Calculated properties

Na3OCl (Pm-3m) was studied in r2SCAN, where its K/μ equals 1.45, its speed of sound (longitudinal) equals 5.65 km/s, its vt equals 3.38 km/s, its mean sound velocity vm equals 3.74 km/s, its Debye characteristic temperature equals 427 K and its κ_min equals 1.0 W/mK. Na2CrVSe4 (P2/m) was studied in r2SCAN, where its volume per atom equals 20.9 Å³ per atom. Within r2SCAN, intermetallic Mg₃HfCo₈ (#160) is found to have a 5d-projected electron count per Hf site in the occupied bands of 3.4, a barycentre of the filled part of the Hf 5d band referenced to the Fermi energy of -2.71 eV, a 3d-projected electron count per Co site in the occupied bands of 7.8 and a barycentre of the filled part of the Co 3d band referenced to the Fermi energy of -2.73 eV. Within r2SCAN, La2Rh (Pnma) is found to have a mean ε2 over 800–2500 nm (interband only, no Drude term) of 34. Within r2SCAN+U shifted to the HSE06 gap, ZnMnCr2F8 (C2/m) is found to have a direct-transition absorption onset at α = 1 × 10⁴ cm⁻¹ of 3.57 eV, a computed blueshift of the absorption onset from the bandgap of 0.32 eV, a direct-transition absorption onset at α = 10 × 10⁴ cm⁻¹ of 8.02 eV, a 589 nm absorption coefficient due to k-conserving transitions of 0.00 per μm and a theoretical maximum power conversion efficiency of a 0.5 μm thick solar cell from direct absorption of 1.0 %. Within r2SCAN, VRhAs (P-62m) is found to have a mean Bader basin volume V_Bader of V of 10.8 Å^3, a mean Bader basin volume V_Bader of Rh of 16.6 Å^3 and a mean Bader basin volume V_Bader of As of 16.7 Å^3. Within r2SCAN, intermetallic Mg₃Rh₃In (#166) is found to have a volume per atom of 17.1 Å³ per atom. cadmium indium chloride (CdIn₆Cl₈) (#148) was studied in r2SCAN with spin–orbit coupling, where its r2SCAN band gap with spin-orbit coupling equals 2.79 eV. Within r2SCAN, K(IF₅)₂(HF₂) (#140) is found to have a magnitude of CQ(H) of 0.059 MHz, a highest zero-field quadrupole resonance frequency of the H nuclei of 0.044 MHz, a principal component of the electric field gradient at the iodine site of -40.7 ×10²¹ V/m², an asymmetry parameter η of the I EFG tensor of 0.05, a magnitude of CQ(I) of 677 MHz and a highest zero-field quadrupole resonance frequency of the I nuclei of 203 MHz. Within r2SCAN, barium rhodium tin phosphide (BaRh₂SnP) (#107) (remark: metallic, and in good metals electrons carry most of the heat) is found to have a K/μ of 1.77, a speed of sound (longitudinal) of 4.19 km/s, a vt of 2.38 km/s, a mean sound velocity vm of 2.65 km/s, a Debye characteristic temperature of 278 K and a κ_min of 0.62 W/mK. strontium nickel phosphide (SrNiP) (#198) was studied in r2SCAN, where its elastic shear modulus equals 37.5 GPa, its Young's modulus equals 97.9 GPa, its transverse contraction ratio equals 0.31, its density equals 5.04 g/cm3, its hydrostatic bulk modulus equals 83.7 GPa and its universal anisotropic index equals 0.51. Within r2SCAN+U shifted to the HSE06 gap, BaCaVO(PO₄)₂ (#14) is found to have a n(589 nm) at 36° from the a axis of 1.72, a refractive index at 589 nm for light polarized along b of 1.73 and a refractive index n for 589 nm light polarised at 25° to the c axis of 1.82. Within r2SCAN, intermetallic NiPdPt₂ (#166) is found to have an ε′(633 nm) of -15 and an imaginary permittivity ε″ at 633 nm of 22. KScP2Se7 (C2) was studied in r2SCAN+rVV10 shifted to the HSE06 gap, where its principal refractive index at 589 nm (axis nearly normal to the ab plane) equals 2.58, its refractive index at 589 nm for light polarized along b equals 2.70 and its n(589 nm) at 3° from the a axis equals 2.91. Within r2SCAN, intermetallic LaGa₄Al (#63) is found to have a width of the hyperbolic region of 0.00 eV and a mean ε2 over 800–2500 nm (interband only, no Drude term) of 69. hafnium vanadium ruthenium boride (Hf₂VRu₅B₂) (#127) was studied in r2SCAN, where its interband part of Im ε(ω) at a photon energy of 0.5 eV equals 10, its interband part of Im ε(ω) at a photon energy of 0.75 eV equals 9.8, its interband part of Im ε(ω) at a photon energy of 1 eV equals 16, its interband part of Im ε(ω) at a photon energy of 1.25 eV equals 20, its interband part of Im ε(ω) at a photon energy of 1.5 eV equals 33 and its interband part of Im ε(ω) at a photon energy of 2 eV equals 33. intermetallic La₃Pt₂Sn₄ (#12) was studied in r2SCAN, where its intensity reflection coefficient at 450 nm equals 45 %, its intensity reflection coefficient at 550 nm equals 49 %, its intensity reflection coefficient at 633 nm equals 50 % and its intensity reflection coefficient at 650 nm equals 50 %. Within r2SCAN, intermetallic Mg₆Pd₅Bi (#71) is found to have a principal component of the electric field gradient at the bismuth site of 15.2 ×10²¹ V/m², an asymmetry parameter η of the Bi EFG tensor of 0.10, a magnitude of CQ(Bi) of 155 MHz and a highest zero-field quadrupole resonance frequency of the Bi nuclei of 25.8 MHz. Within r2SCAN shifted to the HSE06 gap, dizinc pyrophosphate (#5) is found to have a direct-transition absorption onset at α = 1 × 10⁴ cm⁻¹ of 6.56 eV, a computed blueshift of the absorption onset from the bandgap of 0.60 eV, a direct-transition absorption onset at α = 10 × 10⁴ cm⁻¹ of 7.34 eV, a 589 nm absorption coefficient due to k-conserving transitions of 0.00 per μm and a theoretical maximum power conversion efficiency of a 0.5 μm thick solar cell from direct absorption of 0.0 %. intermetallic La₂Cu₃Zn₄Ga (#115) was studied in r2SCAN, where its resistivity × MFP, worst axis equals 33.6 ×10⁻¹⁶ Ω m². Within r2SCAN, copper cobalt sulfide (CuCo₃S₈) (#148) is found to have an elastic constant C11 of 183 GPa, an elastic constant C12 of 77.8 GPa, an elastic constant C13 of 62.2 GPa, an elastic constant C33 of 209 GPa, an elastic constant C44 of 51.6 GPa and an elastic constant C14 of -16.6 GPa. KCuTe (P63/mmc) was studied in r2SCAN+rVV10, where its elastic constant C11 equals 95.9 GPa, its elastic constant C12 equals 34.5 GPa, its elastic constant C13 equals 13.7 GPa, its elastic constant C33 equals 38.4 GPa and its elastic constant C44 equals 16.7 GPa. Within r2SCAN, Sc₄COS₂ (#10) is found to have an interband part of Im ε(ω) at a photon energy of 3 eV of 5.0 and an interband part of Im ε(ω) at a photon energy of 5 eV of 6.1. Within r2SCAN+U, indium aluminum chromium oxide (In₂AlCrO₆) (#146) is found to have an in-plane electron effective mass m*ab of 0.35 m₀ and an electron m* (∥ c) of 0.37 m₀. Within r2SCAN+rVV10, lead tin bromide (PbSn₅Br₁₂) (#12) is found to have a Sn–Br nearest-neighbor distance of 2.99 angstrom and a Pb–Br nearest-neighbor distance of 3.04 angstrom. MgNi4CoO8 (P-1) was studied in r2SCAN+U, where its conduction-band effective mass at 3° from [011̄] equals 0.75 m₀, its conduction-band effective mass at 20° from [111] equals 0.99 m₀ and its effective mass of electrons at an angle of 20° to the crystallographic a axis equals 1.0 m₀. Within HSE06, Li₂Cd(CO₃)₂ (#148) is found to have a computed energy band gap of 5.21 eV. intermetallic Y₂NiAuGa₄ (#38) was studied in r2SCAN, where its elastic shear modulus equals 61.1 GPa, its Young's modulus equals 153 GPa, its transverse contraction ratio equals 0.25, its density equals 8.21 g/cm3, its hydrostatic bulk modulus equals 103 GPa and its universal anisotropic index equals 0.42. Within r2SCAN+U shifted to the HSE06 gap, barium vanadium oxide (Ba₂VO₄) (#14) is found to have a long-wavelength refractive index of 1.92, an optical dielectric constant of 3.70, an index of refraction n for 589 nm light of 1.98, a static electronic birefringence of 0.036, an optical birefringence at 589 nm of 0.027 and a direct-transition absorption onset at α = 1 × 10⁴ cm⁻¹ of 2.65 eV. Within r2SCAN, LaAu2In (Pmmn) is found to have an Au–In nearest-neighbor distance of 2.97 angstrom and a La–Au nearest-neighbor distance of 3.14 angstrom. Within r2SCAN, intermetallic Sc₆CoGa₅ (#65) is found to have a density of states at the Fermi level of 0.45 per eV per atom. Within r2SCAN+rVV10, Ge₅Te₆ (#166) is found to have a mean Bader basin volume V_Bader of Ge of 19.6 Å^3 and a mean Bader basin volume V_Bader of Te of 33.2 Å^3.